* YIn3N4 (Pm-3m), on the lattice of ScIn3N4: DFT-HSE06 theoretical band gap 1.01 eV